DFT results

rev-vdW-DF2 gives neutral interstitial Se in monoclinic Pb₈Se₃Te₅ (P2/m) (32-atom cell, from the pure elements) a defect formation enthalpy ΔHf of 1.60 eV.